Na$_2$Fe$_3$F$_8$ (R$\bar{3}$m, No. 166) by r²SCAN+U (remark: the magnetic order is undecided) → highest magnetic moment on any atom 3.50 Bohr magnetons, μ$_{0M}$ 0.79 T, energy gain of the FM state over the most stable alternative spin configuration -0.1 meV per magnetic atom
NpTe$_2$ (Immm, No. 71) by r2SCAN → highest magnetic moment on any atom 3.93 Bohr magnetons, μ$_{0M}$ 0.00 T, unsigned degree of spin polarisation at E$_F$ 0.0 %